Q: What does rev-vdW-DF2 give for the reaction ZrF4* + Si* → ZrF3* + SiF* on Si-terminated ZrSi2(021) (axes c < a < b) (remark: the saddle is only one stage's, and another may be higher; DFT didn't follow the whole path)?
A: The transition-state Zr–F bond length for the bond being broken is 2.08 Å, the F–Si distance in the transition state, forming bond is 1.99 Å, the absolute value of the transition-state imaginary frequency, frozen slab is 74 cm-1, the Bader charge on the adsorbate in the transition state (net) is -0.21 e and the zero-point energy contribution to the forward activation barrier is -0.03 eV.